Crystal, System, Theory, Remark, Result
"Ru(0001), with a quarter layer of O in hcp hollows (2×2)", "inhibitor layer of aniline (bound by aniline → C6H6N* + ½ H2), 1.76 nm² cell", r2SCAN+rVV10, this method missed its lab check on layers' densities and losses, saturation coverage (until sites run out or further molecules gain over 0.6 eV less than the first) 4.0 molecules per nm²
amorphous SiO2 with 4.1 OH/nm², "inhibitor layer of phenylphosphonic acid (bound by PhPO3H2 + OH* → PC6H6O3* + H2O), 1.45 nm² of surface per supercell", HSE06-D3(BJ)//r2SCAN+rVV10, r2SCAN+rVV10 missed its lab check on layers' densities and losses; one patch of a glass that a learned potential made; the slab has a lower form, saturation coverage (until sites run out or further molecules gain over 0.8 eV less than the first) 3.4 molecules per nm²
bare Cu(111), "inhibitor layer of 3-hexyne (bound by hexyne → C6H9* + ½ H2), 1.48 nm² cell", rev-vdW-DF2//r2SCAN+rVV10, r2SCAN+rVV10 missed its lab check on layers' densities and losses, saturation coverage (until sites run out or further molecules gain over 0.7 eV less than the first) 2.7 molecules per nm²
clean W(110), "inhibitor layer of butanethiol (bound by BuSH → C4H9* + S* + ½ H2), 1.48 nm² of surface per supercell", rev-vdW-DF2//r2SCAN+rVV10, r2SCAN+rVV10 missed its lab check on layers' densities and losses; the first product reacted further; this form may be reached only by further steps, saturation coverage (until sites run out or further molecules gain over 1.5 eV less than the first) 2.7 molecules per nm²
amorphous Al2O3 with 7.2 OH/nm², "inhibitor layer of N,N-dimethylaniline (bound by PhNMe2 → PhNMe2*), 1.11 nm² of surface per supercell", rev-vdW-DF2//r2SCAN+rVV10, r2SCAN+rVV10 missed its lab check on layers' densities and losses; another form might fill its gaps; one patch of a glass that a learned potential made; the slab has a lower form; this layer may not form, saturation coverage (until sites run out or further molecules gain over 0.5 eV less than the first) 0.9 molecules per nm²
clean Mo(110), "inhibitor layer of 1,3-dimethylimidazol-2-ylidene (bound by IMe → C5H7N2* + ½ H2), 1.54 nm² of surface per supercell", RPBE//r2SCAN+rVV10, r2SCAN+rVV10 missed its lab check on layers' densities and losses, saturation coverage (until sites run out or further molecules gain over 2.0 eV less than the first) 2.6 molecules per nm²
amorphous HfO2 with 6.7 OH per nm², "inhibitor layer of bis(dimethylamino)dimethylsilane (bound by SiMe2(NMe2)2 + H* → SiC4H12N* + C2H7N), 1.19 nm² cell", rev-vdW-DF2//r2SCAN+rVV10, r2SCAN+rVV10 missed its lab check on layers' densities and losses; one patch of a glass that a learned potential made; sensitive to the site; the full layer is bonded otherwise than a lone molecule, saturation coverage (until sites run out or further molecules gain over 0.6 eV less than the first) 1.7 molecules per nm²
bare TiN(100), "inhibitor layer of benzenethiol (bound by PhSH → C6H5S* + ½ H2), 1.78 nm² cell", optB88-vdW//r2SCAN+rVV10, r2SCAN+rVV10 missed its lab check on layers' densities and losses, saturation coverage (until sites run out or further molecules gain over 1.1 eV less than the first) 3.4 molecules per nm²